DFT results

Crystal; Space group; Functional; Result
Cu₂InGaSe₄; I-42m; r2SCAN+D3(BJ)-ATM; volume 22.8 Å³/atom
Nb₂Pt₃; I4/mmm; HSE06; enthalpy of formation -0.69 eV atom⁻¹